DFT (r2SCAN) gives MoNi (space group No. 123) (on the lattice of MoIr) a spin polarisation of the electronic states near the Fermi level of 27.89 % and a max. atomic spin moment ms of 0.614 μB.